Calculations on InSnBr₃ [C2/m, no. 12] with PBEsol yield an average volume per atom of 34.1 Å3/atom.
With r2SCAN, we obtain for TiNbAu [P4/nmm] (+2.4% uniaxial strain along [100], other dimensions held) a D(E) averaged from about 0.2 eV below to about 0.2 eV above E_F of 0.879 states/eV per atom, an E_strain of 6.221 meV per atom and a uniaxial stress σ (positive in tension) of 4.841 GPa.